| formula | symmetry | case | functional | remark | specific surface energy [J/m²] |
|---|---|---|---|---|---|
| InBiO4 | Cmmm | (100) surface, 10.2 Å film | r2SCAN+D3(BJ)-ATM | - | 1.72 |
| MoCu4 | I4/mmm | (110) surface, 7.2 Å film | LDA | doubtful: it includes the strain energy of another functional's geometry | 2.59 |
| PtAg2 | P2/m | (100) surface, 13.8 Å film | PET-MAD-S 1.6 (machine-learned potential) | - | 1.08 |
| Fe3Al2B2 (100) surface | Cmmm | 5.8 Å thick | r²SCAN | doubtful | 2.63 |
| Na2Li2HfO4 (001) surface | C2/m | 12.2 Å thick | r²SCAN | - | 0.52 |
| TaVRuAl (110) surface | F-43m | 8.7 Å thick | r²SCAN | - | 2.64 |
| In3Al2As4Sb (010) surface | Imm2 | 8.5 Å thick | r2SCAN+D3(BJ) | - | 0.75 |
| Zr4Co (110) surface | Ibam | 10.9 Å thick | HSE12s | doubtful: it includes the strain energy of another functional's geometry | 1.33 |